Simulation summary

When aqueous [Ce(H3SiO4)2(H2O)6]²⁺ (dodecahedral, singlet, ligand bound by 2 O, protonated at O ×6; ligand, in any protonation state: silicate) is calculated with B3LYP-D4/C-PCM with no outer waters, the shortest bond length d(Ce–O) between the Ce centre and the ligand is 2.113 angstrom, the longest cerium–oxygen bond length to the ligand is 2.119 angstrom, the r_min(Ce–O_water) is 2.512 angstrom and the longest Ce–O(aqua) distance is 2.585 angstrom.